Simulation summary

SnZnO₂ (P4mm, #99) | PBE+D3(BJ) (remark: doubtful) | conduction-band effective mass: 0.32 m₀